- H-terminated Si(001)-(2×1), loss peak (mostly the Ge-H stretch of GeH2 bonded to two Si; the higher in wavenumber of 2 such) in the infrared difference spectrum (after less before, reacting groups only, field normal to the surface, 20 cm-1 line width) of the step H* + H* → H2(g) (with one atom from each of two neighbouring top atoms that aren't dimerised (SiH-H and GeH-H); each site atom also has an outer H), cell area 2.4 nm²: r2SCAN+rVV10 (remark: not checked against measurements; this method's intensities are noisy on Si and Ge, and weak ones by twofold or more; the product may have lower forms) IR intensity loss per cell (equivalent single line of the same peak height) 9.4 km/mol
- hydroxylated α-Al2O3(0001) surface with 15.3 bridging OH groups per nm², loss peak (mostly the O-H stretch of OH bonded to two Al; the lower in wavenumber of 2 such) in the infrared difference spectrum (after less before, reacting groups only, field normal to the surface, 20 cm-1 line width) of the step O-H* + O-HfCl3* → (O)2HfCl2* + HCl (earlier: HfCl4 binds at O-H and loses Cl as HCl), cell area 1.4 nm²: r2SCAN+rVV10 (remark: not checked against measurements; the product may have lower forms) IR intensity loss per cell (equivalent single line of the same peak height) 6.3 km/mol
- amorphous SiO2 with 4.1 OH per nm², loss peak (mostly the O-H stretch of hydrogen-bonded OH bonded to Si) in the infrared difference spectrum (after less before, reacting groups only, field normal to the surface, 20 cm-1 line width) of the step O-H* + O-SiCl3* → (O)2SiCl2* + HCl (earlier: SiCl4 binds at O-H and loses Cl as HCl), 1.5 nm² cell: r2SCAN+rVV10 (remark: not checked against measurements; one small patch, and a learned potential made the glass; the product may have lower forms) IR intensity loss per cell (equivalent single line of the same peak height) 32 km/mol
- (0001) surface of β-Si3N4 bearing 6.0 NH2 and 6.0 NH per square nanometer, loss peak (mostly the scissor of NH2 bonded to Si) in the infrared difference spectrum (after less before, reacting groups only, field normal to the surface, 20 cm-1 line width) of the step N-H* + Si(nPr)Cl3 → N-Si(nPr)Cl2* + HCl, cell area 1.5 nm²: r2SCAN+rVV10 (remark: not checked against measurements; the product may have lower forms) IR intensity loss per cell (equivalent single line of the same peak height) 60 km/mol